First-principles data

Calculations on the recoil ejection of F from the surface of initially bare amorphous HfO2, then modified (O replaced by 2 F: 0.8 per nm²) (kick along the outward normal to the F atom, which has 2 F-Hf bonds to the surface and lies 0.57 Å below the highest atom, 1.19 nm² cell at 0 K, one trajectory after a recoil of 9.467 eV) with r²SCAN molecular dynamics (remark: the fragment may still share charge with the slab where its flight was stopped; a learned potential made the glass) yield a F height change z(50.77 fs) − z(0) of 3.57 Å and a F height change z(60.87 fs) − z(0) of 4.06 Å.